{"formula": "slab model of the tetragonal HfO₂ (001) surface (P42/nmc, free-standing, 6 cation layers)", "case": "hkl in the 3.6 × 3.6 × 5.2 Å cell setting, 4 H₂O/25 Å² adsorbed on each face", "xc": "r2SCAN+rVV10", "remark": "not checked against measurements; it may have no barrier to the lower form; some molecules are loosely bound and turn easily; sensitive to the arrangement of H; only metastable; the k-mesh can miss a band edge", "IP (average of both sides) [eV]": 7.42, "Eea averaged over the two sides [eV]": 2.38}